Calculations on an As substitutional on Be in CsCl-type CoBe (1 in every 16 substituted) with LDA (remark: doubtful) yield a total spin magnetic moment of the cell of 2.28 μ_B.